crystal  case  functional  remark  Hf 4f7/2 core-level shift with respect to the substrate line [eV]
amorphous HfO2 bearing 6.7 fluorine atoms per square nanometer  surface Hf atom (bonded to 5 F and O; 1.8 Å below the surface's top heavy atom)  PBEsol ΔSCF on r2SCAN+rVV10 geometries  its lab check passed, but had no case like this; one small patch, and a learned potential made the glass; the surface is metastable, as it has a lower form; less sure for a transition metal in a compound  1.46